Computed values

LiReO3 (space group R3c); r2SCAN meta-GGA; maximum atomic magnetic moment μ_max: 0.59 μB; magnetisation μ0M: 0.00 T; abs(P(EF)): 0.00 %; energy gain of the FM state over the most stable alternative spin configuration: -41 meV per magnetic atom
K₂Li₃MnO₄ (space group I4₁/acd); r²SCANh; maximum atomic magnetic moment μ_max: 3.08 μB; magnetisation μ0M: 0.00 T; energy gain of the FM state over the most stable alternative spin configuration: -7 meV per magnetic atom
Ag₂₀Bi₃F₃₂Rh (space group I4̄2m); r2SCAN meta-GGA (remark: the magnetic order is undecided); maximum atomic magnetic moment μ_max: 2.63 μB; magnetisation μ0M: 0.06 T; energy gain of the FM state over the most stable alternative spin configuration: 0.0 meV per magnetic atom
Ba₆O₂Sn (space group C2/m); r²SCAN+rVV10 (remark: the magnetic order is undecided); maximum atomic magnetic moment μ_max: 0.04 μB; magnetisation μ0M: 0.05 T; abs(P(EF)): 1 %
CsTi3Sb3 (space group C2/m); r²SCAN+rVV10 (remark: the magnetic order is undecided); maximum atomic magnetic moment μ_max: 0.54 μB; magnetisation μ0M: 0.00 T; abs(P(EF)): 0.00 %; energy gain of the FM state over the most stable alternative spin configuration: -3 meV per magnetic atom
B₄BaC₄Gd (space group P4/mbm); r2SCAN meta-GGA; maximum atomic magnetic moment μ_max: 6.96 μB; magnetisation μ0M: 0.00 T; abs(P(EF)): 0.00 %; energy gain of the FM state over the most stable alternative spin configuration: -10 meV per magnetic atom
B₄Fe₆YZr (space group Pmmm); r2SCAN meta-GGA; maximum atomic magnetic moment μ_max: 1.99 μB; magnetisation μ0M: 0.81 T; abs(P(EF)): 45 %; energy gain of the FM state over the most stable alternative spin configuration: 6 meV per magnetic atom
Ni2Pd2Pt (space group R-3m); r2SCAN meta-GGA; maximum atomic magnetic moment μ_max: 1.11 μB; magnetisation μ0M: 0.00 T; abs(P(EF)): 0.00 %; energy gain of the FM state over the most stable alternative spin configuration: -6 meV per magnetic atom